First-principles data

BaSr3Pd (Cmc21), (110) surface, 14.8 Å film by WC (remark: doubtful: the cells may differ in a second way, such as a distortion that only some of them made, so their differences needn't come from the stated change) → work function φ 1.09 eV
(001) Fe4Pd3Pt2 surface (No. 12), film 15.3 angstroms in thickness by HSE → work function φ 4.06 eV
Cs2VF4 (I4/mmm), (001) surface, 21.9 Å film by vdW-DF2 (remark: not the ground state) → work function φ 1.87 eV
(100) AsCuIn2S2 surface (No. 119), film 10.2 angstroms in thickness by r²SCAN → work function φ 4.46 eV
(101) V8W surface (No. 139), film 5.7 angstroms in thickness by GGA-PBEsol → work function φ 3.92 eV
(110) Mo5W4Zr surface (No. 123), film 8.9 angstroms in thickness by HSE → work function φ 4.65 eV
(001) CuSiZr surface (No. 62), film 7.2 angstroms in thickness by r²SCAN → work function φ 3.35 eV
(11-20) C2GeInTi4 surface (No. 187), film 6.2 angstroms in thickness by N12 → work function φ 3.04 eV
(110) Al2FeRu surface (No. 225), film 8.3 angstroms in thickness by MS-PBEl → work function φ 4.68 eV
(110) NiRh8 surface (No. 139), film 22.5 angstroms in thickness by HSE → work function φ 5.19 eV
(11-20) AlC2Hf4Te surface (No. 187), film 8.4 angstroms in thickness by HSE → work function φ 3.62 eV
(010) S2Sc6Se3Si surface (No. 12), film 11.2 angstroms in thickness by HSE → work function φ 2.78 eV
(010) Co2NiSi2Ti surface (No. 11), film 7.3 angstroms in thickness by mBEEF → work function φ 4.67 eV
AlCu8, film, in (100) orientation,, ≈8-Å-thick layer, film plane {110} in the underlying cubic frame, outermost Cu exchanged for Co by SOGGA → work function φ 4.48 eV
(11-20) C2Hf3N2Zr surface (No. 160), film 6.5 angstroms in thickness by vdW-DF-cx → work function φ 3.06 eV
(100) NbSiY surface (No. 129), film 5.9 angstroms in thickness by HSE → work function φ 3.63 eV
(110) In5TiZr4 surface (No. 123), film 8.7 angstroms in thickness by r2SCAN+SOC → work function φ 3.93 eV
(100) ScSiY surface (No. 139), film 6.3 angstroms in thickness by r2SCAN+D3(BJ) → work function φ 3.35 eV
Bi3Ca2In2, film, in (001) orientation,, ~10 Å thick ({0001} of the parent hexagonal lattice) by HSE → work function φ 4.05 eV
Cu2S4V, point defect Cl_{S} in a sheet, 1 in every 16 substituted by BEEF-vdW → work function φ 6.17 eV
(100) BaIn2IrPd surface (No. 129), film 9.3 angstroms in thickness by vdW-DF2 → work function φ 3.96 eV
(110) orthorhombic PdSi surface, film 4.4 angstroms in thickness by r2SCAN+SOC → work function φ 4.80 eV
(001) MnPd10 surface (No. 12), film 11.8 angstroms in thickness by vdW-DF2 → work function φ 5.27 eV
(10-10) Ca3GeIn3Pd2 surface (No. 189), film 19.7 angstroms in thickness by HSE → work function φ 3.02 eV